rev-vdW-DF2 run on cyclo[CCHCH(O)CHCH](ads) + O(ads) → cyclo[CCCH(O)CHCH](ads) + OH(ads) on Ir(211) (remark: not checked against measurements) finished: energy of reaction with all species adsorbed separately = 0.01 eV
optB88-vdW//r²SCAN+rVV10 run on native copper oxide modeled as Cu2O(100) with 5.6 bridging OH nm⁻², reaction [C2H3O2]* + Ru(tmm)(CO)3 → [C2H3O2]Ru(tmm)(CO)2* + CO (Ru(tmm)(CO)3 = tricarbonyl(trimethylenemethane)ruthenium) at a full inhibitor layer of acetic acid (bound by AcOH + OH* → C2H3O2* + H2O; 5.6 per nm²), 1.43 nm² cell (remark: not checked against measurements; the separated products may be too high) finished: overall reaction energy, separated reactants to separated products = 0.89 eV
RPBE//rev-vdW-DF2 run on Mo(NH2)I4*-to-Mo(HI)(NH)I3* conversion on Mo/N-terminated beta-Mo2N(001) (remark: this method puts whole depositions too far uphill; the program warned about an electronic state) finished: energy of reaction with all species adsorbed separately = 1.38 eV
rev-vdW-DF2 run on TiSi(210) surface step from SiH4* + Cl* to SiH3* + HCl* (reaction on the Si-terminated slab, bulk cell b < c < a) (remark: not checked against measurements) finished: energy of reaction with all species adsorbed separately = 1.17 eV
r²SCAN+rVV10 run on a-SiO2 with an OH site density of 4.1 sites/nm², reaction Ru(tmm)(CO)3 → Ru(tmm)(CO)2* + CO (Ru(tmm)(CO)3 = tricarbonyl(trimethylenemethane)ruthenium) at a full inhibitor layer of trimethoxy(propyl)silane (bound by Si(nPr)(OMe)3 + H* → SiC5H13O2* + CH4O; 2.8 per nm²), less one molecule per cell,, 1.45 nm² cell (remark: not checked against measurements; one patch of a glass that a learned potential made; the slab has a lower form) finished: reaction energy from the separated reactants to the adsorbed products = 0.71 eV
r²SCAN+rVV10//rev-vdW-DF2 run on *CH3NHCHCH2 → *CH3NHCCH2 + *H over Rh(111) (remark: not checked against measurements; the slab's lower magnetic state isn't used) finished: energy of reaction with all species adsorbed separately = -0.09 eV
r²SCAN+rVV10//rev-vdW-DF2 run on CH3I* ⟶ CH3* + I* at the Si-terminated (011) facet of IrSi (lattice constants b < a < c) (remark: not checked against measurements) finished: energy of reaction with all species adsorbed separately = -1.96 eV
rev-vdW-DF2//r²SCAN+rVV10 run on pristine TiN(100), reaction MoCl5 → MoCl4* + Cl* at a full inhibitor layer of hexafluoroacetylacetone (enol) (bound by Hhfac → C5HO2F6* + ½ H2; 2.8 per nm²), 1.78 nm² cell (remark: not checked against measurements; a product has no bond to the surface, and might desorb; other bonds change too) finished: reaction energy from the separated reactants to the adsorbed products = -0.70 eV
rev-vdW-DF2//r²SCAN+rVV10 run on clean Cu(111), reaction [C6H5S]* + Ru(EtCp)2 → EtCp* + [C6H5S]Ru(EtCp) (Ru(EtCp)2 = bis(ethylcyclopentadienyl)ruthenium) at a full inhibitor layer of benzenethiol (bound by PhSH → C6H5S* + ½ H2; 5.4 per nm²), 1.48 nm² cell (remark: not checked against measurements; a surface atom is drawn up, over an unknown barrier) finished: overall reaction energy, separated reactants to separated products = 3.55 eV
RPBE//rev-vdW-DF2 run on the reaction C2H2* → 2 CH* on Al-terminated θ-CuAl2(001) (remark: not checked against measurements) finished: energy of reaction with all species adsorbed separately = -0.84 eV
r²SCAN+rVV10//rev-vdW-DF2 run on surface reaction RuCl4(ads) + H(ads) → RuCl3(ads) + HCl(ads) on Ru(0001) (remark: this method puts whole depositions too far uphill) finished: energy of reaction with all species adsorbed separately = 2.22 eV
optB88-vdW//rev-vdW-DF2 run on reaction TiI* → Ti* + I* on Si/Ti-terminated C54-TiSi2(131) (axes a < b < c) (remark: this method puts whole depositions too far uphill) finished: energy of reaction with all species adsorbed separately = 0.67 eV
rev-vdW-DF2 run on the reaction cyclo[CH(SiH)CHCHCHCH]* → (Cp)* + SiH* on Si-terminated CoSi2(111) (remark: not checked against measurements) finished: energy of reaction with all species adsorbed separately = -0.03 eV
rev-vdW-DF2//r²SCAN+rVV10 run on 6-fold site of α-AlF3(01-12), ligand transfer F* + BCl3 → Cl* + BFCl2, which hands Cl to a top Al atom (originally bonded to 6 F; already with 2 Cl in place of as many F), 1.92 nm² cell (remark: not checked against measurements; the product has a lower form) finished: overall reaction energy, separated reactants to separated products = 1.95 eV, E_des(product) = 0.37 eV
rev-vdW-DF2//r²SCAN+rVV10 run on amorphous HfO2 with 6.7 OH per nm², reaction O-H* + HfCp2Cl2 → O-Hf(C5H5)2Cl* + HCl (HfCp2Cl2 = dichlorobis(cyclopentadienyl)hafnium) at a full inhibitor layer of acetylacetone (enol) (bound by Hacac + OH* → C5H7O2* + H2O; 3.3 per nm²), less one molecule per cell,, 1.19 nm² cell (remark: not checked against measurements; a spectator ligand has slipped on or left its metal; one patch of a glass that a learned potential made) finished: overall reaction energy, separated reactants to separated products = 2.71 eV
RPBE//rev-vdW-DF2 run on CH3(ads) → CH2(ads) + H(ads) on Si-terminated tetragonal MoSi2(112) (remark: not checked against measurements) finished: energy of reaction with all species adsorbed separately = 0.61 eV
RPBE//rev-vdW-DF2 run on reaction SiCH3* + H* → CH4* + Si* on Si-terminated ZrSi2(021) (axes c < a < b) (remark: not checked against measurements) finished: energy of reaction with all species adsorbed separately = 0.42 eV
PBE0-D3(BJ) on r²SCAN+rVV10 geometries run on amorphous As2Se3, reaction As-As + H2O → As-OH + H-As of one molecule with one As-As bond, at one 2.48 Å bond picked as typical, with the attacked As bonded to 2 Se and 1 As, and the leaving As to 2 Se and 1 As at angles of 87° and 88° to the bond (remark: the same calculation in r2SCAN+rVV10 missed its lab check on reaction energies; a learned potential made the glass) finished: ΔE_rxn (vs. free molecule + empty glass, negative = favourable) = 0.97 eV
r²SCAN+rVV10//rev-vdW-DF2 run on dissociation of adsorbed SiCH2CHCH2 into adsorbed CH2CHCH2 and Si on Co/Si-terminated CoSi(100) (remark: not checked against measurements; the slab's lower magnetic state isn't used) finished: energy of reaction with all species adsorbed separately = 0.02 eV
RPBE//rev-vdW-DF2 run on reaction Ru(dmbd)(CO)* → Ru(dmbd)* + CO* on Al-terminated RuAl(100), dmbd: 2,3-dimethylbutadiene (remark: this method puts whole depositions too far uphill) finished: energy of reaction with all species adsorbed separately = 1.46 eV
optB88-vdW//rev-vdW-DF2 run on decomposition of adsorbed SiIN(C(CH3)(NCH(CH3)2))(CH(CH3)2) to adsorbed N,N'-diisopropylacetamidinate and adsorbed SiI on the Ni termination of δ-Ni2Si(100) (indexed with b < a < c), iPr-amd: N,N'-diisopropylacetamidinate (remark: not checked against measurements; a bond is so stretched that an adsorbate may be little more than its pieces) finished: energy of reaction with all species adsorbed separately = 0.05 eV
rev-vdW-DF2 on r²SCAN+rVV10 geometries run on amorphous SiOCN with 11% H (modelled as Si40O40N18C10H14), reaction Si-N + HF → Si-F + H-N of one molecule with one Si-N bond, at one 1.72 Å bond picked as typical, with the attacked Si bonded to 2 O and 2 N, and the leaving N to 3 Si at angles of 122° and 127° to the bond (remark: the same calculation in r2SCAN+rVV10 missed its lab check on reaction energies; the glass is a bond-switching model; the attacked bond doesn't fully break) finished: ΔE_rxn (vs. free molecule + empty glass, negative = favourable) = 0.38 eV
r²SCAN+rVV10 run on α-Al2O3(0001) slab with a fluorinated surface holding 15.3 F per nm², ligand transfer F* + SiHCl(CH3)2 → Cl* + SiHF(CH3)2, which hands Cl to a top Al atom (originally bonded to 3 O and 3 F), 1.37 nm² cell (remark: not checked against measurements; a surface atom is also pulled from its site) finished: ΔE_rxn (separated reactants → adsorbed products, before desorption) = 1.57 eV
RPBE//r²SCAN+rVV10 run on −3.0% in-plane-strained GaN(10-10) with no spectator adsorbates, reaction CH3* + H* → CH4(g) (recombinative desorption) at two bonded surface atoms (Ga-CH3 and N-H), 1.24 nm² cell (remark: not checked against measurements) finished: E_rxn to fully separated products = 1.15 eV, reaction energy, final state = products on the surface before desorption = 1.28 eV, energy required to desorb the gaseous product = -0.13 eV
HSE06-D3(BJ)//r²SCAN+rVV10 run on otherwise H-covered Ge(001)-(2×1) with an in-plane strain of −3.0%, reaction Cl* + H* → HCl(g) (recombinative desorption) at neighbouring atoms of two dimers in one row (Ge-Cl and Ge-H), 2.41 nm² cell (remark: not checked against measurements) finished: E_rxn to fully separated products = 2.35 eV, reaction energy, final state = products on the surface before desorption = 1.99 eV, energy required to desorb the gaseous product = 0.36 eV
rev-vdW-DF2 run on RuCl(CO)2* → RuCl(CO)* + CO* step on ruthenium/silicon-terminated CsCl-type RuSi(110) (remark: this method puts whole depositions too far uphill) finished: energy of reaction with all species adsorbed separately = -0.05 eV
optB88-vdW//rev-vdW-DF2 run on the reaction Al(C2H5)2(CH3)* → Al(C2H5)(CH3)* + C2H5* on Al-terminated Al3Ta(110) (remark: this method puts whole depositions too far uphill) finished: energy of reaction with all species adsorbed separately = 0.09 eV
r²SCAN+rVV10//rev-vdW-DF2 run on the reaction Ta(NH2)* → Ta(NH)* + H* on N-terminated ε-TaN(10-11) (remark: this method puts whole depositions too far uphill) finished: energy of reaction with all species adsorbed separately = -1.00 eV
rev-vdW-DF2 run on decomposition of surface-bound C2H5 to surface-bound CH3 and CH2 on silicon-terminated NbSi2(10-12) (remark: not checked against measurements) finished: energy of reaction with all species adsorbed separately = -0.17 eV
optB88-vdW//rev-vdW-DF2 run on dissociation step *COOH → *CO + *OH on the (111) facet of Pt (remark: not checked against measurements) finished: energy of reaction with all species adsorbed separately = 0.14 eV
HSE06-D3(BJ)//r²SCAN+rVV10 run on otherwise H-passivated Si(001)-2×1 surface, reaction GeH2* → Ge* + H2(g) (elimination from an adsorbed fragment; the group's H leaves with one of its own H atoms) bridging the two atoms of one dimer (Si and Si), 2.36 nm² cell (remark: not checked against measurements) finished: E_rxn to fully separated products = 1.01 eV
optB88-vdW//rev-vdW-DF2 run on decomposition of surface-bound AlH(CH3)2I to surface-bound AlH(CH3)I and CH3 on aluminum-terminated Al3Ti(110) (remark: this method puts whole depositions too far uphill; a bond is so stretched that an adsorbate may be little more than its pieces) finished: energy of reaction with all species adsorbed separately = -0.03 eV